Task: estimate the HSE06 result for silicon replacing hafnium in monoclinic hafnium oxide in P2_1/c (charge +1, spin 1/2, about C1 symmetry, nucleus: Hf with 7 O at 2.05 to 2.23 Å, 2.19 Å from the atom with the most spin) (remark: the isotropic part lacks core polarization).
Answer: hafnium-177 hyperfine interaction tensor eigenvalue closest to zero -8.14 MHz, principal component of A(¹⁷⁷Hf) with the second-largest magnitude -8.83 MHz and ¹⁷⁷Hf principal hyperfine coupling constant (largest in magnitude) -9.07 MHz